Calculated properties

With MS2, we obtain for ZrWMo4N6 (P3m1) a volume of 10.3 Å³ per atom.
With rigid-ion Morse (force field), we obtain for MgZnO$_{2}$ (Pmn2$_{1}$) (under uniaxial strain of +3% in the [010] direction) a volume of 12.3 Å³ per atom.